Computed values

reduced-density amorphous InGaZnO4 (ρ = 5.24 g cm⁻³), O atom (neighbours Ga at 1.85 Å (which has 5 O), Zn at 1.85 Å (4 O), In at 2.11 Å (5 O)), undefected host, quenched structure no. 7, broadening width 1 eV, energies corrected to reproduce the experimental peak in ZnO; LAK with a full core hole on r2SCAN geometries (remark: not checked against measurements; a learned potential made the glass); O K-edge XAS peak cross-section (1st of 2 peaks) 1.35 Mb; O K-edge absorption cross section at the 2nd of 2 peaks 0.35 Mb